Compound, Symmetry, Theory, Result
Mg2RhAl3, No. 194, PET-OMat-S (machine-learned potential), shear modulus (Hill average) 43.37 GPa; Young's modulus (Hill average) 112.7 GPa; elastic constant C11 143.1 GPa; elastic constant C12 68.07 GPa; elastic constant C13 62.39 GPa; elastic constant C33 170.2 GPa
KRb3SeTe, R3m, DFT (PBEsol), shear modulus (Hill average) 6.01 GPa; Young's modulus (Hill average) 15.81 GPa; highest zone-centre vibration of the computed cell 110.8 cm⁻¹; energy of mixing from Rb4SeTe and K4SeTe in the R-3m structure 8.817 meV/atom; Poisson's ratio (Hill average) 0.315; longitudinal speed of sound in a polycrystal 2.676 km/s
Ba2NiSbO6, Fm-3m, PET-OMAD-S (machine-learned potential), shear modulus (Hill average) 82.06 GPa; Young's modulus (Hill average) 206.7 GPa; elastic constant C11 231.9 GPa; elastic constant C12 98.96 GPa; elastic constant C44 94.50 GPa; Poisson's ratio (Hill average) 0.260
Hg2Sn2As3Sb, No. 5, MACE-MPA-0 (machine-learned potential), shear modulus (Hill average) 11.05 GPa; Young's modulus (Hill average) 29.82 GPa; Poisson's ratio (Hill average) 0.350; longitudinal speed of sound in a polycrystal 2.686 km/s; transverse speed of sound in a polycrystal 1.292 km/s; elastic Debye temperature 137.8 K
CaPdAg4, No. 216, SevenNet-l3i5 (machine-learned potential), shear modulus (Hill average) 25.38 GPa; Young's modulus (Hill average) 68.25 GPa; elastic constant C11 99.95 GPa; elastic constant C12 59.64 GPa; elastic constant C44 29.62 GPa; Poisson's ratio (Hill average) 0.344
Ca2CN2F2, P-3m1, DFT (PBEsol), shear modulus (Hill average) 20.99 GPa; Young's modulus (Hill average) 57.89 GPa; elastic constant C11 115.4 GPa; elastic constant C12 48.82 GPa; elastic constant C13 61.84 GPa
In5Ga2As3Bi4, No. 160, PET-MAD-S 1.6 (machine-learned potential), shear modulus (Hill average) 21.21 GPa; Young's modulus (Hill average) 54.68 GPa; elastic constant C11 73.00 GPa; elastic constant C12 28.73 GPa; elastic constant C13 25.77 GPa; elastic constant C33 82.12 GPa
TaVIr2, No. 119, PET-OMat-S (machine-learned potential), shear modulus (Hill average) 99.46 GPa; Young's modulus (Hill average) 264.7 GPa; elastic constant C11 358.2 GPa; elastic constant C12 250.4 GPa; elastic constant C13 191.5 GPa; elastic constant C33 366.8 GPa
MgZnSe2, No. 8, PET-OMat-S (machine-learned potential), shear modulus (Hill average) 20.69 GPa; Young's modulus (Hill average) 54.50 GPa; highest zone-centre vibration of the computed cell 291.4 cm⁻¹; Poisson's ratio (Hill average) 0.317; longitudinal speed of sound in a polycrystal 4.359 km/s; transverse speed of sound in a polycrystal 2.255 km/s
YScSi, No. 129, MACE-MPA-0 (machine-learned potential), shear modulus (Hill average) 46.31 GPa; Young's modulus (Hill average) 113.4 GPa; elastic constant C11 116.7 GPa; elastic constant C12 50.40 GPa; elastic constant C13 36.35 GPa; elastic constant C33 136.7 GPa
LuMgPO, No. 166, MACE-MPA-0 (machine-learned potential), shear modulus (Hill average) 55.89 GPa; Young's modulus (Hill average) 141.0 GPa; elastic constant C11 165.1 GPa; elastic constant C12 76.74 GPa; elastic constant C13 59.35 GPa; elastic constant C33 165.6 GPa
V2PdN, No. 166, PET-OMat-S (machine-learned potential), shear modulus (Hill average) 89.68 GPa; Young's modulus (Hill average) 233.3 GPa; elastic constant C11 339.9 GPa; elastic constant C12 101.7 GPa; elastic constant C13 134.6 GPa; elastic constant C33 337.1 GPa
NbNi6Ga, No. 123, MACE-MPA-0 (machine-learned potential), shear modulus (Hill average) 95.83 GPa; Young's modulus (Hill average) 247.4 GPa; elastic constant C11 293.9 GPa; elastic constant C12 151.7 GPa; elastic constant C13 152.3 GPa; elastic constant C33 274.4 GPa
CsAcF4, No. 123, PBEsol+SOC, shear modulus (Hill average) 23.33 GPa; Young's modulus (Hill average) 60.73 GPa; elastic constant C11 102.5 GPa; elastic constant C12 31.81 GPa; elastic constant C13 29.06 GPa
LaYInGa, P4mm, MACE-MPA-0 (machine-learned potential), shear modulus (Hill average) 19.13 GPa; Young's modulus (Hill average) 51.33 GPa; elastic constant C11 65.94 GPa; elastic constant C12 45.01 GPa; elastic constant C13 50.08 GPa; elastic constant C33 65.12 GPa
MgCd2PClI2, No. 6, MACE-MPA-0 (machine-learned potential), shear modulus (Hill average) 8.23 GPa; Young's modulus (Hill average) 21.15 GPa; Poisson's ratio (Hill average) 0.284; longitudinal speed of sound in a polycrystal 2.647 km/s; transverse speed of sound in a polycrystal 1.453 km/s; elastic Debye temperature 147.9 K
Co2PtPdSi2, P4mm, PET-OMat-S (machine-learned potential), shear modulus (Hill average) 64.56 GPa; Young's modulus (Hill average) 174.2 GPa; elastic constant C11 259.8 GPa; elastic constant C12 129.9 GPa; elastic constant C13 163.4 GPa; elastic constant C33 322.7 GPa
FeNi4, No. 71, PET-OMat-S (machine-learned potential), shear modulus (Hill average) 90.47 GPa; Young's modulus (Hill average) 232.6 GPa; Poisson's ratio (Hill average) 0.285; longitudinal speed of sound in a polycrystal 5.844 km/s; transverse speed of sound in a polycrystal 3.203 km/s; elastic Debye temperature 478.9 K
TiNb4AlC2, P-6m2, MACE-MPA-0 (machine-learned potential), shear modulus (Hill average) 54.08 GPa; Young's modulus (Hill average) 147.4 GPa; elastic constant C11 262.0 GPa; elastic constant C12 166.9 GPa; elastic constant C13 115.4 GPa; elastic constant C33 288.6 GPa
In2Ga2AlP5, No. 160, GFN1-xTB (tight binding), shear modulus (Hill average) 32.70 GPa; Young's modulus (Hill average) 84.95 GPa; elastic constant C11 117.2 GPa; elastic constant C12 47.94 GPa; elastic constant C13 42.24 GPa; elastic constant C33 134.6 GPa
RbVOBrCl3, No. 1, DFT (PBEsol), shear modulus (Hill average) 4.09 GPa; Young's modulus (Hill average) 10.44 GPa; highest zone-centre vibration of the computed cell 1031 cm⁻¹; energy of mixing from RbVOBr4 and RbVOCl4 in the C2 structure 2.147 meV/atom; Poisson's ratio (Hill average) 0.277; longitudinal speed of sound in a polycrystal 2.079 km/s
Ga3AlP3Sb, No. 160, GAM, shear modulus (Hill average) 45.78 GPa; Young's modulus (Hill average) 111.7 GPa; elastic constant C11 133.3 GPa; elastic constant C12 35.16 GPa; elastic constant C13 28.16 GPa; elastic constant C33 148.0 GPa
V2TaSi2, No. 127, MACE-MPA-0 (machine-learned potential), shear modulus (Hill average) 113.3 GPa; Young's modulus (Hill average) 284.9 GPa; elastic constant C11 375.5 GPa; elastic constant C12 130.0 GPa; elastic constant C13 128.3 GPa; elastic constant C33 261.4 GPa
In3VNi2Se6, No. 189, MACE-MPA-0 (machine-learned potential), shear modulus (Hill average) 12.48 GPa; Young's modulus (Hill average) 34.12 GPa; highest zone-centre vibration of the computed cell 256.8 cm⁻¹; Poisson's ratio (Hill average) 0.367; longitudinal speed of sound in a polycrystal 3.111 km/s; transverse speed of sound in a polycrystal 1.427 km/s